| Compound | Symmetry | System | Method | Remark | Result | experiment |
|---|---|---|---|---|---|---|
| NiGe | - | (100) film, about 8 Å thick, with Si for the outermost Ge | optB86b-vdW | - | work function 4.92 eV | - |
| GaAl₂P₃ | P3m1 | (112̄0)-oriented surface, 9.7 Å film | revPBE | doubtful: it includes the strain energy of another functional's geometry | surface energy 0.80 J/m² | - |
| IrPtSi₂ | Pmn2₁ | - | DFT-PBEsol | - | density of states within about 0.4 eV of the Fermi level 0.148 states/eV per atom | - |
| Ga4Te3Se | P3m1 | P substituting for Te (site 2 of 3), 1 in 12 | PET-OMat-S (machine-learned potential) | doubtful: it includes the strain energy of another functional's geometry | substitution energy 0.81 eV | - |
| CdZnSn2Sb4 | I-4 | Ta substituting for Sn (site 2 of 2), 1 in 8 | DFT-PBE | - | net spin moment of the cell 0.925 μB; largest spin moment on one atom 0.468 μB | - |
| zincblende cadmium sulfide | F4̄3m | (110)-oriented surface, 8.2 Å film | DFT-PBE | - | ionization potential 5.97 eV | CdS (phase not stated): ionisation energy = 6.7 eV (single crystal, (110) face, 1x1 surface) |
| ZrTiSe₄ | P2/m | ultrathin sheet, 2 layers | DFT (LDA) | - | cleavage energy 0.28 J/m² | - |
| SbTe₂I | Pmma | neutral iodine vacancy (VI), 32-atom cell, from the pure elements | PET-OMat-S (machine-learned potential) | - | defect formation energy 1.14 eV | - |
| Sb₄Te₃S₃ | - | ultrathin sheet | DFT (LDA) | - | mean distance to the nearest neighbour 2.672 Å; height between the outermost atoms 5.512 Å; lattice constant a 7.965 Å; lattice constant b 10.44 Å; mean distance from Te to its 3 nearest neighbours 3.012 Å; mean distance from S to its 3 nearest neighbours 2.638 Å | - |
| GeSi₃O₈ | C2 | - | DFT-PBE | - | lattice constant a 7.206 Å; lattice constant b 7.203 Å; lattice constant c 7.106 Å | - |
| NbW₃S₄Se₄ | R3m | ultrathin sheet, 1 layer | PBE+D3(BJ) | - | cleavage energy 0.65 J/m² | - |
| fluorite-type CoSi2 | Fm-3m | (110) surface, 9.4 Å film | DFT-PBEsol | - | mean distance to the nearest neighbour 2.285 Å; distance between the film's outermost nuclei 7.515 Å; shortest distance between two atoms 2.280 Å | - |